{"formula": "a-InGaZnO4 at a low density of 5.24 g/cm³", "case": "O atom (bonded to 1 In, 1 Ga and 1 Zn; 2.67 Å from the defect) at interstitial H (charge -1; as H on metal; nearest metals Zn at 1.6 Å, Zn at 1.7 Å, In at 3.3 Å, Zn at 3.4 Å and Zn at 3.4 Å)", "xc": "HSE06 on r²SCAN geometries", "remark": "such values missed their lab check; a learned potential made the glass; usually not the lowest form at this charge", "quadrupole coupling C_Q of ¹⁷O [MHz]": 5.02}